When Ta2RuCo (P4/mmm) (at 12 GPa) is calculated with SevenNet-l3i5 (machine-learned potential), the volume is 14.5 Å³/atom.